Li2VF6 in P42/mnm by r²SCAN+U => mean combined spin moment of each V atom and the polarization it induces 1 μ_B
tetragonal Ca3 Mn2 O6 in I4/mmm, #139 by DFT (r2SCAN) => mean combined spin moment of each Mn atom and the polarization it induces 3.75 μ_B